{"compound": "BNB adsorbed on the Ru(0001) surface", "method": "rev-vdW-DF2", "shortest B–Ru bond length between adsorbate and surface [Å]": 2.11, "shortest N–Ru bond length between adsorbate and surface [Å]": 2.18, "d(B–N) in the adsorbate [Å]": 1.40}